Computed values

Formula, Functional, Shear modulus of elasticity [GPa], Tensile modulus [GPa]
Bi2Pt2O7 pyrochlore, r2SCAN, 83, 218